Calculated properties

PBE predicts that BaZrO2 [R3m] (under uniaxial strain of -1% in the [0001] direction) has a volume of 20.8 Å³ per atom.

PBEsol gives MgLa2ZrO6 [P21/c] a volume of 13.1 Å³ per atom.